Calculated properties

formula  symmetry  observed  functional  computed E_gap [eV]
orthorhombic KSr4(BO3)3  Ama2, #40  optical gap 3.91 eV (powder, 298 K, diffuse reflectance)  HSE06  6.00